Computed values

r2SCAN+U shifted to the HSE06 gap predicts that Cr₃ScO₉ in Cc, monoclinic has a refractive index at long wavelengths of 2.20, an electronic permittivity of 4.85, a refractive index at 589 nm of 2.64, a birefringence at long wavelengths of 0.171, a birefringence at 589 nm of 0.587 and an onset of direct absorption at 1 per μm of 2.29 eV.
r2SCAN meta-GGA predicts that Al₂AgLa₂ in C2/m, monoclinic has a volume of 26.2 Å³/atom.
r2SCAN meta-GGA gives PaPuGa6 in P-6m2 a states at the Fermi level per eV per atom of its element (Pa 6d) of 0.29, a states at the Fermi level per eV per atom of its element (Pa 5f) of 1.29, a states at the Fermi level per eV per atom of its element (Pu 6d) of 0.31, a states at the Fermi level per eV per atom of its element (Pu 5f) of 1.38, a states at the Fermi level per eV per atom of its element (Ga 4s) of 0.020 and a states at the Fermi level per eV per atom of its element (Ga 4p) of 0.17.
r2SCAN meta-GGA gives Zn₅Mg₇Sr in Imm2, orthorhombic a volume of 19.9 Å³/atom.
r2SCAN meta-GGA predicts that SnLa₂O₂S₃ in Pnma, orthorhombic has an electrons per atom (filled shells, La 5d) of 1.3, a band centre from the valence band top (filled shells, La 5d) of -2.31 eV, an electrons per atom (filled shells, La 4f) of 0.2, a band centre from the valence band top (filled shells, La 4f) of -1.43 eV, an electrons per atom (filled shells, Sn 5s) of 1.2 and a band centre from the valence band top (filled shells, Sn 5s) of -8.09 eV.
r2SCAN+rVV10 gives In₃ScY₂Te₆ in C2/m, monoclinic an electrons per atom (filled shells, Y 4d) of 1.9, an electrons per atom (filled shells, Sc 3d) of 1.7, a band centre from the Fermi level (filled shells, Sc 3d) of -3.23 eV, an electrons per atom (filled shells, In 5s) of 1.9, a band centre from the Fermi level (filled shells, In 5s) of -4.44 eV and an electrons per atom (filled shells, In 5p) of 1.1.
r2SCAN meta-GGA predicts that IrRhRuV in Pmmm, orthorhombic has a width of hyperbolic range of 0.00 eV and a mean interband ε2 from 800 to 2500 nm of 62.
r2SCAN meta-GGA gives Ga₂Ru₄CrSc in P4/mmm, tetragonal an elastic constant (C11) of 354 GPa, an elastic constant (C12) of 151 GPa, an elastic constant (C13) of 165 GPa, an elastic constant (C33) of 316 GPa, an elastic constant (C44) of 101 GPa and an elastic constant (C66) of 86.0 GPa.